Crystal; System; Functional; Remark; Reaction enthalpy at 298 K [kJ/mol]; Gibbs energy of reaction at 100 °C and 1 bar [kJ/mol]; Gibbs energy of reaction at 200 °C and 1 bar [kJ/mol]; Gibbs energy of reaction at 300 °C and 1 bar [kJ/mol]; Gibbs energy of reaction at 400 °C and 1 bar [kJ/mol]
gas-phase protolysis Ni(tmeda)Cl2 + CH3CH(CH3)OH → Ni(CH3CH(CH3)O)(tmeda)Cl + HCl; tmeda: tetramethylethylenediamine; ωB97M-V//ωB97X-D3(BJ); this method missed its lab check on transition metals' reaction enthalpies; 94.8; 109.8; 114.5; 119.2; 124.0